Computed values

* SrZn2Sn2 (P21/m, no. 11): HSE06 hybrid DFT (remark: doubtful: it includes the strain energy of another functional's geometry) formation energy -0.38 eV/atom
* Ag3I2ClBr6 (C2/m): PBEsol+D3 (remark: doubtful: it includes the strain energy of another functional's geometry) formation energy -0.39 eV/atom
* Pb4SnSSe4 (C2/m): optB88-vdW (remark: doubtful: it includes the strain energy of another functional's geometry) formation energy -0.66 eV/atom
* Ru2Pt3 (R-3m, no. 166): DFT (PBEsol) formation energy -0.01 eV/atom